| Formula | Space group | Functional | Result |
|---|---|---|---|
| Li3Ho2YTe6 | C2/m | r2SCAN+rVV10 | DOS effective mass md* of the conduction band 1.1 m_e; NC (300 K) 2.8e+19 per cm³; energy separation to the next conduction band 0.39 eV; effective hole mass 0.59 m_e; hole DOS mass mdh 1.8 m_e; Nv at room temperature 5.8e+19 per cm³ |
| palmierite (K2Pb(SO4)2) | - | DFT-r2SCAN | DOS effective mass md* of the conduction band 2.5 m_e; NC (300 K) 9.8e+19 per cm³; energy separation to the next conduction band 0.93 eV; effective hole mass 3.3 m_e; hole DOS mass mdh 9.2 m_e; Nv at room temperature 7e+20 per cm³ |
| MnNbMoO6 | P42nm | r2SCAN+U | DOS effective mass md* of the conduction band 6.3 m_e; NC (300 K) 3.9e+20 per cm³; separation between the lowest conduction band and the next one of the same spin 0.00 eV; effective hole mass 1.6 m_e; hole DOS mass mdh 5.0 m_e; Nv at room temperature 2.8e+20 per cm³ |
| Zn3Se2S | Cc | DFT-r2SCAN | DOS effective mass md* of the conduction band 0.15 m_e; NC (300 K) 1.5e+18 per cm³; energy separation to the next conduction band 1.07 eV; effective hole mass 0.73 m_e; hole DOS mass mdh 1.4 m_e; Nv at room temperature 4.3e+19 per cm³ |
| C10H12N4O5 | P-1 | r2SCAN+rVV10 | DOS effective mass md* of the conduction band 6.3 m_e; NC (300 K) 4e+20 per cm³; energy separation to the next conduction band 0.00 eV; effective hole mass 15 m_e; hole DOS mass mdh 18 m_e; Nv at room temperature 1.9e+21 per cm³ |
| C12H13N5O2S | P-1 | r2SCAN+rVV10 | DOS effective mass md* of the conduction band 7.1 m_e; NC (300 K) 4.8e+20 per cm³; energy separation to the next conduction band 0.08 eV; effective hole mass 23 m_e; hole DOS mass mdh 13 m_e; Nv at room temperature 1.2e+21 per cm³ |
| MgCrTi(PO4)3 | R3c | r2SCAN+U | DOS effective mass md* of the conduction band 17 m_e; NC (300 K) 1.7e+21 per cm³; separation between the lowest conduction band and the next one of the same spin 0.00 eV; energy offset to the CBM of the other spin channel 0.02 eV; effective hole mass 6.9 m_e; hole DOS mass mdh 6.8 m_e |
| Sr2AlOsO6 | Fm-3m | DFT-r2SCAN | DOS effective mass md* of the conduction band 2.1 m_e; NC (300 K) 7.5e+19 per cm³; separation between the lowest conduction band and the next one of the same spin 0.58 eV; effective hole mass 1.6 m_e; hole DOS mass mdh 2.9 m_e; Nv at room temperature 1.2e+20 per cm³ |
| LiBaBiS3 | P21/m | r2SCAN+rVV10 | DOS effective mass md* of the conduction band 0.96 m_e; NC (300 K) 2.3e+19 per cm³; energy separation to the next conduction band 0.34 eV; effective hole mass 1.4 m_e; hole DOS mass mdh 2.5 m_e; Nv at room temperature 9.8e+19 per cm³ |
| K2CdPb | Cmcm | DFT-r2SCAN | DOS effective mass md* of the conduction band 0.75 m_e; NC (300 K) 1.6e+19 per cm³; energy separation to the next conduction band 0.33 eV; effective hole mass 0.66 m_e; hole DOS mass mdh 0.78 m_e; Nv at room temperature 1.7e+19 per cm³ |
| Li3Fe2HP4O14 | P-1 | r2SCAN+U | DOS effective mass md* of the conduction band 11 m_e; NC (300 K) 9.4e+20 per cm³; separation between the lowest conduction band and the next one of the same spin 0.00 eV; hole DOS mass mdh 25 m_e; Nv at room temperature 3.1e+21 per cm³; energy separation to the next valence band of the same spin 0.00 eV |
| CsNdCr2O8 | P2/c | DFT-r2SCAN | DOS effective mass md* of the conduction band 14 m_e; NC (300 K) 1.4e+21 per cm³; energy separation to the next conduction band 0.00 eV; effective hole mass 11 m_e; hole DOS mass mdh 15 m_e; Nv at room temperature 1.4e+21 per cm³ |
| BaSbTe2F | P4/nmm | r2SCAN+rVV10 | DOS effective mass md* of the conduction band 2.0 m_e; NC (300 K) 7.1e+19 per cm³; energy separation to the next conduction band 0.00 eV; effective hole mass 0.086 m_e; hole DOS mass mdh 0.58 m_e; Nv at room temperature 1.1e+19 per cm³ |
| NaSr2BiO | P4/mmm | r2SCAN+rVV10 | DOS effective mass md* of the conduction band 0.20 m_e; NC (300 K) 2.2e+18 per cm³; energy separation to the next conduction band 1.00 eV; effective hole mass 0.16 m_e; hole DOS mass mdh 0.28 m_e; Nv at room temperature 3.8e+18 per cm³ |
| KReO2F4 | P-421m | r2SCAN+rVV10 | DOS effective mass md* of the conduction band 28 m_e; NC (300 K) 3.7e+21 per cm³; energy separation to the next conduction band 0.00 eV; energy separation between the two highest valence bands 0.00 eV |
| CsTlAg2I4 | I222 | r2SCAN+rVV10 | DOS effective mass md* of the conduction band 2.9 m_e; NC (300 K) 1.3e+20 per cm³; energy separation to the next conduction band 1.17 eV; effective hole mass 0.82 m_e; hole DOS mass mdh 0.90 m_e; Nv at room temperature 2.2e+19 per cm³ |